Calculated properties

Compound	Theory	Remark	Result
Hf diffusion along the Σ3(111)[1-10] symmetric tilt GB in fcc Cu	RPBE	the same calculation in r2SCAN missed its lab check	energy difference between substitutional Hf and the most stable state of Hf there 0.00 eV; substitutional hafnium–copper vacancy pair energy relative to the most stable hafnium state there 0.84 eV
boundary diffusion of Hf in hcp Ru along the (10-11)[1-210] symmetric tilt boundary	DFT-PBEsol	the same calculation in r2SCAN missed its lab check	energy difference between substitutional Hf and the most stable state of Hf there 0.00 eV; substitutional hafnium–ruthenium vacancy pair energy relative to the most stable hafnium state there 1.83 eV